First-principles data

CoReO4 (Cmmm) was studied in r2SCAN+U, where its ⟨q_Bader⟩(Co) equals 1.51 e, its ⟨q_Bader⟩(Re) equals 2.84 e and its ⟨q_Bader⟩(O) equals -1.09 e.
Within r2SCAN+rVV10, CaRhBi2 (P4/nmm) is found to have a ⟨q_Bader⟩(Ca) of 1.39 e, a ⟨q_Bader⟩(Rh) of -0.71 e and a ⟨q_Bader⟩(Bi) of -0.34 e.
SrLaMg2 (P4/mmm) was studied in DFT (r2SCAN), where its ⟨q_Bader⟩(Sr) equals 1.14 e, its ⟨q_Bader⟩(La) equals 0.63 e and its ⟨q_Bader⟩(Mg) equals -0.88 e.
Within r2SCAN+rVV10, K2Na3I5 (C2/m) is found to have a ⟨q_Bader⟩(K) of 0.84 e, a ⟨q_Bader⟩(Na) of 0.86 e and a ⟨q_Bader⟩(I) of -0.85 e.
NiAl5 (I4/mcm) was studied in DFT (r2SCAN), where its ⟨q_Bader⟩(Ni) equals -3.79 e and its ⟨q_Bader⟩(Al) equals 0.76 e.
Within r2SCAN+rVV10, CuClF10 (P21/c) is found to have a ⟨q_Bader⟩(Cu) of 1.56 e, a ⟨q_Bader⟩(Cl) of 2.67 e and a ⟨q_Bader⟩(F) of -0.42 e.
La2Au2Zn3 (C2/m) was studied in DFT (r2SCAN), where its ⟨q_Bader⟩(La) equals 1.48 e, its ⟨q_Bader⟩(Au) equals -1.25 e and its ⟨q_Bader⟩(Zn) equals -0.16 e.
Ti2CuAu (P4mm) was studied in DFT (r2SCAN), where its ⟨q_Bader⟩(Ti) equals 0.91 e, its ⟨q_Bader⟩(Cu) equals -0.54 e and its ⟨q_Bader⟩(Au) equals -1.19 e.